MgCuO2 (Pmn21), (100) face, 9.9 Å film by DFT (PBEsol) → magnetic moment 0.24 μB/atom
ordered Hf0.5Zr2.5N2 (Pm) by rSCAN → density of electronic states g(E) within roughly 0.4 eV on either side of the Fermi level 0.419 states/eV per atom
MnP-type platinum monogermanide (Pnma) by DFT (PBEsol) → density of electronic states g(E) within roughly 0.4 eV on either side of the Fermi level 0.273 states/eV per atom
Ga5Sb4Bi (R3m), (11-20) face, 4.4 Å film by DFT (PBE) → electron affinity 3.88 eV